DFT results

InP, indium self-interstitial (In_i), charge +1, atom: P with 5 In at 2.57 to 2.70 Å, 2.7 Å from the defect by r2SCAN ΔSCF (remark: such values missed their lab check, which had only other elements; one k-point can split like atoms by about 0.3 eV) -> P 2p core-level binding energy shift from the defect-free crystal 0.27 eV, P 2p BE shift due to initial-state effects, relative to the perfect lattice 0.47 eV, final-state term of the P 2p CLS (referenced to the defect-free bulk) -0.20 eV
zinc-blende SiGe (F-43m), P on Si's site, an ordered alloy, charge +1, atom: P with 4 Ge at 2.41 Å, part of the defect by PBEsol ΔSCF on r2SCAN geometries (remark: such values missed their lab check, which had only other elements; metastable, as the same atoms form a lower defect; one k-point can split like atoms by about 0.3 eV) -> P 2p XPS chemical shift vs. P on the Ge site (q = +1) -0.24 eV
beta-N4Si3 (P6_3/m), germanium–phosphorus defect pair (GeSi–PSi), charge -1, atom: P with 3 N at 1.73 to 1.77 Å, part of the defect by PBEsol ΔSCF on r2SCAN geometries (remark: such values missed their lab check, which had only other elements) -> P 2p XPS chemical shift vs. P on the Si site (q = +1) -3.22 eV
pseudomorphic In0.5Ga0.5P on GaAs(001), P atom (bonded to 2 Ga at 2.38 to 2.39 Å and 2 In at 2.52 to 2.53 Å; 6.3 Å into the In0.5Ga0.5P from the interface) in a stack by HSE06 ΔSCF (remark: atoms' shifts narrowly missed their lab check; one small model of the interface; the alloy is an ordered stand-in) -> P 2p BE shift (reference: mean peak position inside the In0.5Ga0.5P) 0.00 eV